According to HSE, a thin (11-20)-oriented layer of Ga1 O2 V1 (film thickness ~8 Å, plane indexed on the ordered lattice, In replacing the outermost Ga atoms) (remark: doubtful) has a magnetic moment of 0.07 μB/atom.

At the r²SCAN level, HgIn2PbI2Cl2 (Cm) shows a formation enthalpy of -0.81 eV per atom.